{"compound": "platinum substituting for silicon with added hydrogen close to the interface between Si4O5N2 and Si(001)", "system": "in the silicon, 3.4 Å away from interface 1", "method": "TASK", "remark": "one site in one model; not checked against measurements", "thermodynamic transition level ε(+1/0) relative to the Si valence band maximum [eV]": 0.04, "thermodynamic transition level ε(0/-1) relative to the Si valence band maximum [eV]": 0.41}
{"compound": "an O vacancy near the interface of ZrO2/SiO2 on Si(001)", "system": "2.3 Å into the amorphous SiO2 from interface 3, the second interface of SiO2 with ZrO2, at a site bonded to 2 Si", "method": "TASK", "remark": "one site in one model; one charge is only metastable; includes a wider rearrangement of the stack; not converged with the cell's size; the same calculation in HSE06 missed its lab check", "thermodynamic transition level ε(+2/0) relative to the Si valence band maximum [eV]": -0.66}
{"compound": "an O vacancy with added 2 H near the interface of HfO2/SiO2 on Si(001) (model 2)", "system": "0.0 Å into the Si from interface 1, the upper (001) face of Si against SiO2", "method": "HSE06", "remark": "one site in one model; a metastable level; this method missed its lab check", "thermodynamic transition level ε(+2/+1) relative to the Si valence band maximum [eV]": 0.51}
{"compound": "a Si vacancy near the interface of SiO2 on Si(111)", "system": "1.9 Å into the Si from interface 1, at a site bonded to 4 Si", "method": "r2SCAN", "remark": "one site in one model; one charge is only metastable; a lower electronic state wasn't relaxed; the same calculation in HSE06 missed its lab check", "thermodynamic transition level ε(+2/+1) relative to the Si valence band maximum [eV]": -0.21}
{"compound": "oxygen vacancy near the interface of silicon (001) with Si2N2O", "system": "d = 1.8 Å from interface 2 into a-Si2N2O, local coordination 2 × Si", "method": "r2SCAN", "remark": "one site in one model; the defect moves or rebonds away from this site; its rebonding leaves an atom further out short of a bond; the same calculation in HSE06 missed its lab check", "thermodynamic transition level ε(+1/0) relative to the Si valence band maximum [eV]": 0.41}
{"compound": "O vacancy near an interface of the Hf0.5Zr0.5O2/SiO2/Si(001) stack", "system": "0.6 Å into the amorphous SiO2 from interface 2, the first interface of SiO2 with Hf0.5Zr0.5O2, at a site bonded to 2 Si", "method": "HSE06", "remark": "one site in one model; one charge is only metastable; the carrier is trapped on other atoms nearby; not converged with the cell's size; this method missed its lab check", "thermodynamic transition level ε(+1/0) relative to the Si valence band maximum [eV]": -1.76, "separation of the Si conduction-band bottom from the +1/0 charge-state transition level, E_CBM − ε [eV]": 2.89, "(+1/0) charge transition level above the VBM of amorphous SiO2 [eV]": 1.75, "CTL (+1/0) depth below the a-SiO2 CBM [eV]": 5.72, "(+1/0) charge transition level above the VBM of amorphous Hf0.5Zr0.5O2 [eV]": 1.34, "CTL (+1/0) depth below the a-Hf0.5Zr0.5O2 CBM [eV]": 3.97}
{"compound": "V_O–H complex near the Si(001)/HfO2 interface", "system": "1.1 Å inside the amorphous HfO2 layer from interface 1, the top (001) Si face", "method": "HSE06", "remark": "one site in one model; a metastable level; includes a wider rearrangement of the stack; its depth differs with its charge; this method missed its lab check", "thermodynamic transition level ε(0/-1) relative to the Si valence band maximum [eV]": 0.59}
{"compound": "interstitial hydrogen near the interface between Si3N4 and Si(111)", "system": "within amorphous Si3N4, 0.9 Å off interface 1, attached to 1 N in charge state q = +1, to 1 N in charge state q = -1", "method": "HISS", "remark": "one site in one model; one charge is only metastable; the H stays a proton, with its electrons on the stack's own atoms; the same calculation in HSE06 missed its lab check", "thermodynamic transition level ε(+1/0) relative to the Si valence band maximum [eV]": 2.16, "thermodynamic transition level ε(+1/-1) relative to the Si valence band maximum [eV]": 1.71}
{"compound": "Si vacancy near the Al2O3/Si(001) interface", "system": "0.2 Å into the Si from interface 1, the upper (001) face of Si against Al2O3, at a site bonded to 2 O + 2 Si", "method": "r2SCAN", "remark": "one site in one model; one charge is only metastable; includes a wider rearrangement of the stack; the carrier is trapped on other atoms nearby; its rebonding leaves an atom further out short of a bond; not converged with the cell's size; the same calculation in HSE06 missed its lab check", "thermodynamic transition level ε(-1/-2) relative to the Si valence band maximum [eV]": 1.12}